Computed values

According to PBE0-D3(BJ), the gas-phase reaction In(NMe2)(OiPr)2 → In(NMe2)(OiPr) + OiPr (remark: not checked against measurements) has a bond dissociation enthalpy at 298 K of 278.0 kJ/mol and a reaction entropy at 298 K and 1 bar of 194 J/(mol K).